DFT results

orthorhombic Ge2NiPt (010) surface [Pmn21, orthorhombic], 5.6 Å thick layer by DFT (PBE) => surface energy 1.2 J m-2
hexagonal LiZn3 [P63/mmc, hexagonal], neutral zinc on the lithium site, periodic cell with 24 atoms by DFT (PBE) (remark: doubtful) => electronic density of states near the Fermi level (within about 0.4 eV) 0.226 states/eV per atom
trigonal ordered In0.5Al0.5N (11-20) surface [P3m1, trigonal], 8.3 Å thick layer by DFT (PBEsol) => E_vac − E_CBM 4.3 eV
monoclinic Se2Te2TiZr [P2/m, monoclinic], neutral zirconium on the titanium site, biaxially strained by -0.8% in the (001) plane (ordered-cell indices), supercell of 24 atoms by DFT-LDA => electronic density of states near the Fermi level (within about 0.4 eV) 0.332 states/eV per atom
Nb4CN3 [Pm-3m] by PET-OMat-S (machine-learned potential) => volume 11 A^3/atom
LiYGa4 [P-6m2], (11-20) surface, 4.4 Å film by r2SCAN meta-GGA => theoretical VBM–CBM gap 0.0 eV
tetragonal LaScSi (100) surface [I4/mmm, tetragonal], 8.7 Å thick layer by DFT (PBE) => mean nearest-neighbour (NN) spacing 2.890 Å, slab thickness between the outermost nuclei 7.225 Å, shortest nearest-neighbor distance 2.742 Å
orthorhombic Al2F8KRb [Cmmm, orthorhombic], neutral fluorine interstitial, 24-atom simulation cell, with respect to the elemental phases by SevenNet-l3i5 (machine-learned potential) => E_f 0.8 eV
orthorhombic ordered W0.5Mo0.5Te2 [Pmma, orthorhombic], 2D slab, 1 ML by vdW-DF => harmonic mean of the directional hole effective masses 0.560 m0
monoclinic C6Si5Sn [Cm, monoclinic], aluminum-for-tin substitution, 1 in every 4 substituted by DFT (PBEsol) => theoretical largest eigenvalue gap in the neighborhood of the Fermi level 0.805 eV, theoretical ε(lowest unoccupied) − ε(highest occupied) 0.000 eV
β-GaAlO3 [C2/m], (100) surface, 17.7 Å film by DFT (PBE) => surface energy 0.6 J m-2
tetragonal PdPtSi [I-4m2, tetragonal], neutral vacant silicon site, 24-atom simulation cell, with respect to the elemental phases by r2SCAN meta-GGA => E_f 2.0 eV
rhombohedral GaInO3 (0001) surface [R-3, rhombohedral], 14.1 Å thick layer by PBE+D4 (remark: doubtful: it includes the strain energy of another functional's geometry) => surface energy 1.4 J m-2
monoclinic ordered Cd0.75Hg0.25Te [Pm, monoclinic], neutral cadmium on the mercury site, 32-atom simulation cell, with respect to the elemental phases by PET-OMat-S+D3(BJ) (machine-learned potential) => E_f -0.6 eV
trigonal ordered Ga0.5Al0.5P [P3m1, trigonal], neutral vacant aluminum site, periodic cell with 36 atoms by WC => total spin magnetic moment of the cell 1.058 μ_B, maximum spin magnetic moment on a single atom 0.151 μ_B
trigonal Pb2S2SeSn (11-20) surface [P3m1, trigonal], 4.3 Å thick layer by WC => ionisation energy 4.5 eV